Calculated properties

| Crystal | Symmetry | Case | Theory | Remark | Result |
|---|---|---|---|---|---|
| Cu3P2O8 | R3 | As replacing P (site 1 of 2), 1 out of 4 | PBEsol+DMFT | not the ground state | highest long-lived on-site d-electron moment in the paramagnetic (PM) phase 0.912 μ_B; largest instantaneous d-shell magnetic moment 0.961 μ_B |
| InAlO3 | R3c | (11-20) surface, 5.1 Å film | DFT-HSE06 | - | IP 7.29 eV |
| Fe5Co3 | I4/mmm | (100) facet, 9.9 Å thick film | DFT-PBEsol | - | total magnetic moment per atom 2.29 μB/atom |
| CaMgTi4O8 | Amm2 | - | DFT-r2SCAN | doubtful: the average over energy may be far from the value at the Fermi level itself, and can even change the other way | average DOS within approximately ±0.4 eV of the Fermi level 0.424 states/eV per atom |
| MnIr3Al2 | P-3m1 | (10-10) facet, 7.3 Å thick film | DFT-r2SCAN | - | total magnetic moment per atom 0.73 μB/atom |
| TiNbRh6In4 | I4/mmm | - | DFT-r2SCAN | - | compression modulus 172 GPa |
| LaAg3Zn2 | P6/mmm | neutral La vacancy, supercell of 36 atoms | DFT-r2SCAN | - | mean radial shift ⟨Δr⟩ of the defect's first neighbours (negative if inward) -0.048 angstrom; maximum change in position of a host atom 0.316 angstrom |
| Cd2Zn2S3Se | R3m | Mg replacing Cd (site 1 of 4), 1 out of 12 | DFT-HSE06 | - | computed largest energy gap near the Fermi level 1.567 eV; computed energy of the lowest unoccupied state relative to the highest occupied state 1.567 eV |
| YTaSe4 | C2/c | - | DFT-r2SCAN | - | computed bandgap 0.34 eV |
| BaSrZn2Sn2 | P-3m1 | (11-20) surface, 6.9 Å film | optB88-vdW | - | workfunction 3.73 eV |
| GaAl3N3P | Pm | Cd replacing Ga, 1 out of 4 | DFT-HSE06 | - | computed energy of the lowest unoccupied state relative to the highest occupied state 0.000 eV |
| NbCoGe | F-43m | - | OFR2 | doubtful | hole effective mass (harmonic mean over directions) 0.591 m_e |
| In2Al2NAs3 | Amm2 | neutral As vacancy (site 2 of 2), 32-atom cell | DFT-PBEsol | - | average DOS within approximately ±0.4 eV of the Fermi level 0.117 states/eV per atom |
| HfZr2NbN4 | R-3m | (11-20) facet, 6.4 Å thick film | DFT-PBEsol | - | workfunction 3.14 eV |
| scheelite-type LiBiF4 | - | O replacing F, 1 out of 16 | DD-r2SCANH | - | computed energy of the lowest unoccupied state relative to the highest occupied state 3.925 eV; total spin magnetic moment of the cell 1 μ_B; largest local magnetic moment (spin contribution) 0.542 μ_B |
| Ta5WMo4 | P4/mmm | (110) facet, 4.5 Å thick film | HISS | - | computed bandgap 0.00 eV |